Calculations on interstitial H near the SiO2/Si(001) interface (interface 1, 7.1 Å deep in Si, 2 bonded Si neighbours when charged +1, 1 when charged -1) with r2SCAN meta-GGA (remark: one site in one model; its depth differs with its charge; the same calculation in HSE06 missed its lab check) yield a defect level (+1/-1) above E_V of silicon of 0.58 eV.